1. NaMn3O6 in C2/m, (010) surface, 8.4 Å film: DFT (PBEsol) E_vac − E_CBM 4.4 eV
2. Mg2Zn3Se2Te3 in R3m, (11-20) surface plane, 4.3 Å film: EV93 E_vac − E_CBM 2.8 eV
3. CsLiTiF6 in P312, (11-20) surface plane, 5.3 Å film: hybrid DFT (HSE06) E_vac − E_CBM 3.1 eV
4. Al6AsSb5 in C2, (100) surface plane, 19.3 Å film: PBEsol+D3 E_vac − E_CBM 4.3 eV